[transition-state theory on rev-vdW-DF2//r2SCAN+rVV10] amorphous SiO2 with 4.1 OH per nm², reaction O-H* + Ru(EtCp)(dmpd) → O-Ru(EtCp)* + Hdmpd (Ru(EtCp)(dmpd) = (2,4-dimethylpentadienyl)(ethylcyclopentadienyl)ruthenium) at a full inhibitor layer of trimethoxy(propyl)silane (bound by Si(nPr)(OMe)3 + H* → SiC5H13O2* + CH4O; 2.8 per nm²), less one molecule per cell,, 1.45 nm² cell, gas at 10 Pa (remark: not checked against measurements; one patch of a glass that a learned potential made; the slab has a lower form; with estimated vibrations): Arrhenius activation energy of the reaction from the adsorbed state (250 °C) = 1.03 eV, log10 of the rate constant of the reaction from the adsorbed state in s⁻¹ (250 °C) = 2.7, log10 of the reverse rate constant in s⁻¹ (250 °C) = 12.4, Arrhenius activation energy of desorption of the gaseous product (250 °C) = 1.27 eV, log10 of the rate constant of desorption of the gaseous product in s⁻¹ (250 °C) = 7.5, log10 of the reaction probability per collision (250 °C) = -14.3